First-principles data

Fr4AgBr3 (Cmmm) / r2SCAN / median energy of the optical transitions: 7.355 eV
EuNi (Cmcm, no. 63) / PET-OMat-S (machine-learned potential) / formation energy: -0.2 eV per atom
CaRuPb$_2$O$_6$ (R$\bar{3}$, no. 148), +4.5% strain applied along the [1$\bar{1}$00] axis / HSE06 / density of states within about 0.2 eV of the Fermi level: 0.167 states/eV per atom / spin polarisation near the Fermi level: 99.66 % / largest spin moment on one atom: 1.519 μB
LaPtGeSi (Cmcm, no. 63) / BEEF-vdW / volume: 21 Å³ per atom
AgCo3Al4 (P4/mmm) / PET-OMat-S (machine-learned potential) / bulk modulus: 138 GPa
Hg$_4$Mg$_3$Se$_2$Te$_5$ (R3m, no. 160) / r2SCAN / density: 6.044 g/cm³ / mean distance to the nearest neighbour: 2.738 Å / lattice constant a: 4.536 Å / lattice constant c: 77.31 Å / mean distance from the Mg site to its 4 nearest neighbours: 2.744 Å
δ-AuSn (P6$_3$/mmc, no. 194), (0001) plane strained biaxially by -2% / PBEsol+D3(BJ) / density of states within about 0.2 eV of the Fermi level: 0.336 states/eV per atom / mean Fermi velocity: 11.24 10⁵ m/s / mean in-plane stress, positive in tension: -3.524 GPa
Au$_4$Al$_5$ (P$\bar{1}$, no. 2) / HSE12s+SOC / calculated band gap: 0.0 eV